{"formula": "PX-phase PbTiO3", "xc": "PBE0", "calculated band gap Eg [eV]": 4.41}
{"formula": "B3 ZnO", "case": "biaxially strained by -1% in the (111) plane", "xc": "HSE06@PBE", "calculated band gap Eg [eV]": 2.36, "experiment": "unstrained ZnO (zinc blende, F-43m): band gap 3.27 eV"}